Calculated properties

[PBE0] CuInSe2 in P-4m2 (remark: doubtful: differences from other cells or methods may come from unequal k-meshes, smearings or other settings): theoretical band gap = 1.34 eV; vs expt.: CuInSe2 (phase not stated): band gap 1.04 eV (direct, p-type)
[PBE] AsSbSeTe2 in R3m (remark: doubtful: it includes the strain energy of another functional's geometry): energy of formation = -0.10 eV/atom
[PET-MAD-S 1.6 (machine-learned potential)] Hg2SSe in P3m1, +0.5% uniaxial strain along [0001]: volume = 28.0 Å³/atom
[MACE-MPA-0 (machine-learned potential)] MgZnGe2O6 in Cm: energy of formation = -1.82 eV/atom
[GW (G0W0 from PBE)] half-Heusler TiPtGe in F-43m: theoretical band gap = 1.31 eV
[PBE] SiC in P-6m2, WC-type input structure: density of states within about 0.2 eV of the Fermi level = 0.293 states/eV per atom, mean Fermi velocity = 10.63 10⁵ m/s
[GW (G0W0 from PBE)] HfSnO4 in Cmmm, +1% uniaxial strain along [001]: theoretical smallest direct gap = 3.663 eV
[LDA] Al4P2AsSb in Pmm2, [010] axis strained uniaxially by +1%: energy relative to the unstrained cell = 0.763 meV/atom, uniaxial stress, positive in tension = 1.085 GPa